Computed values

amorphous multicomponent oxide with In, Ga and Zn cations in a mole ratio of 2:3:1, O atom (bonded to 1 In, 1 Ga and 2 Zn; 3.24 Å from the defect) at an O vacancy (charge 0; the missing O was bonded to 1 In, 2 Ga and 1 Zn; nearest metals In at 1.6 Å, Ga at 1.7 Å, Ga at 2.3 Å, Zn at 2.8 Å and Ga at 3.4 Å) / DFT (r2SCAN) (remark: not checked against measurements; a learned potential made the glass; with the core hole its sign may differ) / O 1s BE shift (initial state only) vs. mean O BE of the defect-free film: -0.22 eV / initial-state ΔBE(O 1s) vs. the same atom without the defect: -0.08 eV
the reaction Ni(EtCp)2* → Ni(cyclo[C(CHCH3)CHCHCHCH])(EtCp)* + H* on Ni/Si-terminated NiSi(111) precovered with 7.8 Ni per nm², 1.54 nm² cell / harmonic transition-state theory on optB88-vdW//rev-vdW-DF2 (remark: the same calculation in rev-vdW-DF2 missed its lab check on clean surfaces' barriers; may be too fast, as any rise to the separated fragments isn't counted) / base-10 logarithm of the reactive sticking coefficient at 300 °C: 0.0
HfZrO4 (space group Pc), yttrium–hydrogen complex (Y_Zr–H_i), spin magnetic moments of 0 and 1 μB in charge states 0 and -1, respectively / DD-r2SCAN (remark: one charge is never the lowest (negative U); from an extrapolated curve; such barriers missed their lab check, and real ones can be far lower) / classical barrier for electron capture at charge state 0 (configuration-coordinate diagram): 0.07 eV / Marcus electron-capture barrier, q = 0: 0.09 eV
Mo_Si defect near the amorphous SiO2/1L MoS2 interface, a-SiO2 side, 4.2 Å from interface 2, site with 4 O nearest neighbors / HSE06+D3(BJ) (remark: one site in one model; this method missed its lab check) / isotropic part of the 95Mo hyperfine tensor at the atom with the largest spin, charge state +1: 69.9 MHz
a free-standing (010) film of 6 cation layers cut from polar orthorhombic (Pca21) HfO2, polar axis c, 2×1 cell, bare, doped with 2 La for Hf and 1 O vacancy per 53 Å² cell, dopants in the second cation layer at the face with the higher vacuum level before doping / r2SCAN on r2SCAN+rVV10 geometries (remark: the same calculation in r2SCAN+rVV10 missed its lab check; includes the doped film's leaving its phase with the dopants in the middle) / E_seg vs. slab center (negative favors segregation): -0.052 eV per La
Si-Si + 2Cl complex at a regular bond near the nitrided SiO2/Si(001) interface, at a depth of 1.2 Å in the Si from interface 1 / DFT (r2SCAN) (remark: one site in one model; the defect moves or rebonds away from this site; not checked against measurements) / E_bind(2 Cl) referenced to free atoms, positive for binding, q = 0 for both initial and final states: 3.63 eV / Eb relative to 2 isolated Cl atoms (Eb > 0 if bound), EF at the valence band maximum of Si: 3.63 eV / energy gained on binding 2 isolated chlorine atoms, Fermi level at mid-gap of Si: 3.63 eV / Eb(2 Cl), free-atom reference, positive if bound, EF at EC(Si): 3.63 eV
the reaction ScCp2Cl* → ScCpCl* + (Cp)* on Al/Sc-terminated Al3Sc(111) precovered with 10.3 Sc per nm², 2.03 nm² cell / rev-vdW-DF2 (remark: this method missed its lab check on clean surfaces' barriers; the program warned about an electronic state; an adsorbed state may be short-lived; it may split as it lands; DFT didn't follow the whole path) / ETS − EIS, with the adsorbed reactant as initial state: 0.40 eV
InP, oxygen–oxygen complex (O_P–O_P), charge 0, C2v symmetry, local vibrational mode: the 4th highest of 5, shared by the defect's O and O / DFT (r2SCAN) / proportion of the vibrational mode's kinetic energy carried by the other atom of the defect's O pair: 0.48 / fraction of the mode's kinetic energy on one of the two O atoms of the defect: 0.39 / tilt of the oscillation direction away from ⟨110⟩ for the other O atom of the defect complex: 1 °
amorphous multicomponent oxide with In, Ga and Zn cations in a mole ratio of 3:1:2, O atom (bonded to 3 In and 1 Zn; 3.51 Å from the defect) at an O vacancy (charge +2; the missing O was bonded to 2 In and 1 Zn; nearest metals Zn at 2.2 Å, In at 2.6 Å, In at 2.6 Å, Zn at 2.9 Å and In at 3.1 Å) / HSE06 on r2SCAN geometries (remark: such values missed their lab check; a learned potential made the glass) / C_Q (e²qQ/h) of ¹⁷O: -1.88 MHz
tetragonal (P42/nmc) HfO2 with Sc on 3.12% of the cation sites and V on 3.12% of the cation sites, stress-free, one quasi-random Hf30ScVO64 cell / DFT-PBEsol (remark: not checked against measurements) / smallest pseudocubic lattice constant: 5.046 angstrom / median of the three pseudocubic lattice parameters: 5.048 angstrom / longest pseudocubic lattice parameter: 5.171 angstrom
TiN (space group Fm-3m), ordered alloy with phosphorus at a site fraction x = 1/8 on the nitrogen sublattice, neutral Ti8N7P cell of symmetry Fm-3m, in tension along [100], other stresses relaxed / DFT (r2SCAN) / strain perpendicular to both the pulling direction and [010] at 15% axial extension: -2.2 % / strain perpendicular to both the pulling direction and [010] at 17.5% axial extension: -2.5 % / strain perpendicular to both the pulling direction and [010] at 20% axial extension: -2.7 %
indium gallium oxide (amorphous, 1 In per 5 Ga), O atom (bonded to 3 Ga; 3.82 Å from the defect) at interstitial H (charge +1; as a hydroxyl; nearest metals Ga at 2.3 Å, Ga at 2.5 Å, Ga at 2.7 Å, In at 2.9 Å and In at 3.1 Å) / DFT (r2SCAN) (remark: not checked against measurements; a learned potential made the glass; without the cell's charged background, about 0.2 eV higher per unit of positive charge; with the core hole its sign may differ) / O 1s BE shift (initial state only) vs. mean O BE of the defect-free film: 0.08 eV / initial-state ΔBE(O 1s) vs. the same atom without the defect: 0.63 eV